compound & symmetry & theory & result \\
\hline
CrBrCl & Cm & HSE06 & computed least direct gap 3.25 eV \\
orthorhombic EuFrS$_{4}$Si & No. 19 & r²SCAN+rVV10 & volume 28.0 Å³ per atom \\
orthorhombic Ce$_{3}$Pt$_{5}$Si & No. 74 & r2SCAN & magnetisation 0.16 T; spin polarisation at Fermi level 59 % \\
monoclinic SSe & No. 5 & r²SCAN+SOC & r2SCAN gap with the coupling 1.71 eV \\